## In2O3(111) (bixbyite, clean surface), reacted SiMe3Cl (split into C3H9Si (on O) and Cl (on In)), surface concentration Γ = 0.56 nm⁻²
r2SCAN on r2SCAN+rVV10 geometries results
remark: other products may be lower
change in vacuum level on adsorption (after minus before): -0.09 eV

## bare α-Al2O3(0001), surface O atom (bonded to 5 Al; 2.2 Å below the adsorbate-free surface's top heavy atom; one of 2 alike) beside reacted AlEt3 (split into C2H5Al (on O) and 2 × C2H5 (on Al)), coverage 0.73 per nm²
r2SCAN on r2SCAN+rVV10 geometries results
remark: other products may be lower
O Bader charge (ground state): -1.70 e
QTAIM charge of O in the presence of the core hole, including the hole's charge: -0.99 e
spread of the O 1s initial-state shifts across like atoms (highest minus lowest): 0.12 eV

## hydrogenated a-Si containing 10 atomic percent hydrogen (represented by H12Si108), reaction Si-H + HF → Si-F + H2 of one molecule with one Si-H bond, at one 1.5 Å bond picked for a low product, with the attacked Si bonded to 1 H and 3 Si, and the leaving H to 1 Si
r2SCAN on r2SCAN+rVV10 geometries results
remark: not checked against measurements; a learned potential made the glass; some cells of the glass have a lower form
energy of the pre-reaction complex relative to the gas-phase molecule and the bare glass: -0.22 eV

## diamond cubic silicon, substitutional boron next to substitutional zinc, charge 0, spin 1/2, about Cs symmetry, nucleus: Si with 4 Si at 2.35 to 2.37 Å, 2.35 Å from the atom with the most spin, mean of 2 alike
DFT-HSE06 results
remark: the ground state is unsure; probably depends on the cell's size; the isotropic part lacks core polarization
smallest-magnitude principal value of the ²⁹Si hyperfine tensor: -0.44 MHz
intermediate-magnitude principal value of the ²⁹Si hyperfine tensor: 0.47 MHz
largest-magnitude principal component of A(²⁹Si): -15.5 MHz

## clean RuAl(110), surface Al atom (bonded to 6 Ru and 4 Al, and to Br of the adsorbate; 0.1 Å below the adsorbate-free surface's top heavy atom) beside reacted HBr (split into Br (on Al and Ru) and H (on Ru)), surface concentration Γ = 1.00 nm⁻²
RPBE ΔSCF on r2SCAN+rVV10 geometries results
remark: its lab check passed, but had no case like this; its calibration, in a metal, may not carry over; other products may be lower
Al 2p3/2 core-level binding energy (CLBE, Fermi-level reference, aligned to one measured peak): 72.54 eV

## CH3CH2O adsorbed on Rh(111) with a precoverage of 9.9 CO nm⁻², 1.01 nm² surface supercell
RPBE//rev-vdW-DF2 results
remark: the same calculation in rev-vdW-DF2 missed its lab check on clean surfaces
formation energy referenced to gas-phase CH4, H2O and H2: 3.38 eV
ΔE_ads relative to the clean surface (positive = weaker adsorption): 1.05 eV

## gaseous FeCpCl(CO), name: carbonylchloro(cyclopentadienyl)iron
r2SCAN-D4//ωB97X-D3(BJ) results
remark: the singlet is spin-contaminated, so the true gap may differ much; a ground state's spin is unsure
Eel(S = 0) − Eel(S = 1): 0.08 eV

## monoclinic HfO2 (P21/c), N on O's site next to Si on Hf's site, charge 0, spin 1/2, on the O site with 4 Hf at a mean 2.20 Å, about C1 symmetry, nucleus: O with 1 Si at 1.65 Å and 2 Hf at 2.07 to 2.16 Å, 2.65 Å from the atom with the most spin
PBEsol on HSE06 geometries results
remark: this charge is never the stable one
¹⁷O isotropic hyperfine coupling constant: -4.18 MHz
b(¹⁷O) in A∥ = a + 2b: -3.62 MHz
¹⁷O quadrupole coupling constant: -2.32 MHz
atomic spin population (Voronoi partitioning): 0.021 electrons